O vacancy with added 2 H near the interface of amorphous Al2O3 on β-Ga2O3(-201), 1.1 Å deep in a-Al2O3, measured from interface 1
functional: r²SCAN
remark: one site in one model; a lower structure may be missing; the passivant doesn't stay bonded at the defect; a nearby site is lower; a lower state of another sort isn't counted; includes a wider rearrangement of the stack; its depth differs with its charge; not checked against measurements
binding energy (positive if bound) relative to 2 separate atoms of interstitial H 5.3 Å into the amorphous Al2O3 (Fermi level at the VBM of β-Ga2O3): -3.61 eV